Compound  Symmetry  Method  Remark  Alloy formation enthalpy from the P$\bar{6}$2m parent compounds KNaTe and KAgTe [meV atom⁻¹]
K$_{3}$Na$_{2}$AgTe$_{3}$  Amm2, orthorhombic  PBEsol  doubtful: the cell and its end members may not have kept one structure  3.939